DFT results

tetragonal radium lead oxide Ra2PbO4 (I4/mmm); r²SCAN; O2 release energy: 3.87 eV per molecule; first-step weight loss due to O2 release: 2.2 %
mcconnellite (copper(I) chromite); r²SCAN; bulk modulus B: 173 GPa; vs experiment: bulk modulus = 156 GPa (delafossite, rhombohedral, powder, high-pressure XRD)
trigonal radium calcium molybdenum oxide RaCaMo2O8 (P-3m1); HSE; calculated bandgap energy: 6.04 eV
monoclinic erbium vanadium boride ErVB3 (P21/m); GGA-PBE; heat of formation: -0.70 eV atom⁻¹
trigonal sodium iridium carbide Na2IrC2 (P-3m1); r²SCAN; net spin moment: 0.00 μ_B/atom
tetragonal Lu2YMg3 intermetallic (P4/mmm); r²SCAN; bulk modulus B: 47 GPa
tetragonal NaLu2TaO4F4 (I-42m); r²SCAN; volume: 12.2 Å^3/atom
monoclinic potassium iron oxide K3Fe5O10 (Cm); r²SCAN; calculated E_g^dir: 0.79 eV
monoclinic Na2Ca3Si3O10 (C2/c); G0W0 from r²SCAN, before the exciton; calculated QP gap E_g (G₀W₀, no e–h interaction): 7.75 eV
NaCdTl (Cmcm); r²SCAN; calculated bandgap energy: 0.00 eV
MnCl3 (C2/m); r²SCAN+U; theoretical density: 2.70 g/cc; decomposition energy (negative if stable): -20 meV/atom
tetragonal palladium silver silicide Pd2AgSi (P4/mmm); r²SCAN; net spin moment: 0.00 μ_B/atom
trigonal yttrium aluminum silicide YAl2Si2 (P-3m1); GGA-PBE; net spin moment: 0.00 μ_B/atom
tetragonal Li2SrGeS4 (I-42m); GGA-PBE; net spin moment: 0.00 μ_B/atom
monoclinic CsPb intermetallic (C2/c); r²SCAN; volume: 51.3 Å^3/atom
tetragonal lithium magnesium manganese telluride LiMgMn2Te4 (I-4); r²SCAN; volume: 31.6 Å^3/atom
orthorhombic RhBC3N3 (Imma), nonmagnetic calculation; r²SCAN; heat of formation: 0.05 eV atom⁻¹
orthorhombic sodium lithium beryllium nitride NaLiBe2N2 (Aea2), compare: mixture; RPBE; V_0 (RPBE): 11.76 Å^3/atom; ΔE_f (RPBE): -0.617 eV atom⁻¹
KNiSn2O6 (C2/m); r²SCAN (remark: the magnetic order is undecided); net spin moment: 0.10 μ_B/atom
monoclinic silver nickel titanium oxide Ag2Ni2TiO5 (Pm); r²SCAN+U (remark: the magnetic order is undecided); net spin moment: 0.20 μ_B/atom
SrCaFeOsO6 (P21); r²SCAN; calculated bandgap energy: 0.94 eV
monoclinic silver iron fluoride AgFeF5 (C2/m); r²SCAN+U; volume: 14.3 Å^3/atom
tetragonal barium iron arsenide (BaFe2As2) (I4/mmm); r²SCAN; theoretical density: 6.15 g/cc; decomposition energy (negative if stable): -90 meV/atom; cohesive energy (E_coh): 4.11 eV atom⁻¹; D(E_F): 0.09 per eV per atom
monoclinic cesium iron fluoride CsFeF3 (C2/c); r²SCAN+U; highest magnetic moment on any atom: 3.46 μB; saturation magnetisation μ_0M_s: 0.19 T; lowest energy among non-FM spin configurations, referenced to FM: -18 meV per magnetic atom; vs experiment: CsFeF3 (6H, P63/mmc): saturation moment per atom = 0.28 μB